Calculated properties

gaseous InH2(OSiMe3)⁺, doublet, cation of: dihydrido(trimethylsiloxo)indium by ωB97X-D3(BJ) → zero-point energy 3.418 eV
the reaction SiIOH* → SiOH* + I* on Si-terminated tetragonal MoSi2(112) by harmonic transition-state theory on r²SCAN+rVV10//rev-vdW-DF2 (remark: the same calculation in rev-vdW-DF2 missed its lab check on barriers; the surface itself rearranges) → log10 of the backward rate constant in s⁻¹ (300 °C, per site at unit coverages) 8.1
adsorbed cyclo-CCHCHCHCH on the (211) surface of rhodium by rev-vdW-DF2 (remark: this method missed its lab check) → formation energy (against CH4(g) and H2(g)) 4.16 eV
amorphous SiO2 film surface with an areal OH density of 4.1/nm², reaction O-H* + Ge2H6 → O-GeH2(GeH3)* + H2, lateral cell area 1.45 nm², under 10 Pa of gas by transition-state theory on r²SCAN+rVV10 (remark: not checked against measurements; one patch of a glass that a learned potential made; the slab has a lower form) → log10 of the prefactor of desorption of the gaseous product in s⁻¹ (250 °C) 12.0, log10 of the rate constant of desorption of the gaseous product in s⁻¹ (250 °C) 12.8
the reaction Mo(CH2CHCH2)Cp(CO)2* + O* → Mo(cyclo[CCHCHCHCH])(CH2CHCH2)(CO)2* + OH* on Mo(321) by r²SCAN+rVV10//rev-vdW-DF2 (remark: the same calculation in rev-vdW-DF2 missed its lab check; the barrier may be far too high, as the path may not begin at the reactant's lowest pose) → activation barrier from the separately adsorbed reactants 3.29 eV
gaseous Se(SH), name: (sulfanyl)selenium by B2GP-PLYP-D3(BJ)//ωB97X-D3(BJ) (remark: not checked against measurements) → vertical ionization energy 9.06 eV, vertical electron affinity 1.73 eV, adiabatic electron affinity 1.89 eV, anion vertical detachment energy 1.97 eV
Al vacancy on Al-terminated D513 Ni2Al3(0001), bulk-terminated, minimum-surface-energy termination by RPBE (remark: not checked against measurements; this ideal face wouldn't be stable in equilibrium) → effective formation energy (against the bulk, stoichiometric crystal at 300 °C) 1.29 eV
stack of pseudomorphic Si on Si0.75Ge0.25(001), the stack's interface 1 by DFT-r2SCAN (remark: not checked against measurements) → conduction band offset (CBM of Si less that of Si0.75Ge0.25) -0.20 eV
As + Tl system (two neutral atoms in free space), lowest-energy state found, zero impact parameter, as a function of c.m. collision energy by scalar-relativistic MP2 (remark: not checked against measurements; lacks spin-orbit coupling, which matters here) → distance of closest approach (at 1 eV) 1.995 Å, distance of closest approach (at 3 eV) 1.866 Å, distance of closest approach (at 10 eV) 1.661 Å, distance of closest approach (at 30 eV) 1.434 Å, distance of closest approach (at 100 eV) 1.171 Å
polar orthorhombic (Pca21) Hf0.5Zr0.5O2 with Ce on 12.5% of the cation sites, σ = 0, single SQS configuration, Hf14Zr14Ce4O64 by r²SCAN+rVV10 → effective coordination number of O 3.4, mean bond length of O 2.153 Å
Gd-doped wurtzite GaN with Gd on 16.7% of cation sites, (0001)-oriented film at -1% biaxial strain, single Ga40Gd8N48 special quasirandom structure by DFT (LDA) (remark: not checked against measurements) → longitudinal sound speed along c at open circuit 6.78 km/s
the gas-phase dissociation Fe(CO)3(NH3)⁺ → Fe(CO)3⁺ + NH3 by ωB97M-V//ωB97X-D3(BJ) (remark: not checked against measurements; far from the other functionals; a ground state's spin is unsure) → dissociation energy at 0 K 1.75 eV
the gas-phase ligand exchange AlH(CH3)2 + SiH2Cl2 → Al(CH3)2Cl + SiH3Cl by transition-state theory with Eckart tunneling on ωB97M-V//ωB97X-D3(BJ) (remark: not checked against measurements; overstated, as the saddle lies below the reactants) → log10 of the reaction probability per collision (100 °C, high-pressure limit) -5.1, log10 of the reaction probability per collision (200 °C, high-pressure limit) -5.2, log10 of the reaction probability per collision (300 °C, high-pressure limit) -5.2, log10 of the reaction probability per collision (400 °C, high-pressure limit) -5.2
amorphous Al2O3 with 7.2 OH per nm², reaction [C4H9O3P]H* + Hf(NMe2)4 → [C4H9O3P]Hf(NMe2)3* + HNMe2 (Hf(NMe2)4 = tetrakis(dimethylamido)hafnium) at a full inhibitor layer of butylphosphonic acid (bound by BuPO3H2 + OH* → PC4H10O3* + H2O; 5.4 per nm²), less one molecule per cell,, 1.11 nm² cell, gas at 10 Pa by transition-state theory on r²SCAN+rVV10 (remark: not checked against measurements; an upper limit; one patch of a glass that a learned potential made; the reference layer relaxed to a lower form; the slab has a lower form; with estimated vibrations) → log10 of the reaction probability per collision (250 °C) 0.0
gaseous GaMe2(hfac), name: (hexafluoroacetylacetonato)dimethylgallium by ωB97M-V without VV10//ωB97X-D3(BJ) (remark: not checked against measurements) → mean static electronic polarizability 18.7 Å³
diffusion of the interstitial H along the Σ5 (001) twist grain boundary in diamond-cubic Si, q = 0 by DD-PBE0 (remark: not checked against measurements; a lower path may exist) → migration barrier (along [310]) 0.71 eV, migration barrier in the easiest direction minus the bulk's 0.32 eV, migration barrier in the easiest direction minus the bulk's, plus the segregation energy -0.34 eV